Compound  System  Theory  Remark  Result
5-layer stack of WSe2 in AbA CaC AcA BaB AbA stacking  sites lettered from the bottom, anions in capitals  optB86b-vdW  not checked against measurements  avg. ESP at layer 2 atoms minus avg. ESP at layer 1 atoms (bottom-up numbering) 57.7 mV; avg. ESP at layer 3 atoms minus avg. ESP at layer 2 atoms (bottom-up numbering) 1.6 mV; avg. ESP at layer 4 atoms minus avg. ESP at layer 3 atoms (bottom-up numbering) 49.1 mV; avg. ESP at layer 5 atoms minus avg. ESP at layer 4 atoms (bottom-up numbering) -8.2 mV
cubic Y₂O₃  Ce-on-Y substitution, on the 8a site with 6 O neighbours at a mean 2.28 Å  DD-RSH-CAM  not checked against measurements  max. stable charge state q 1 e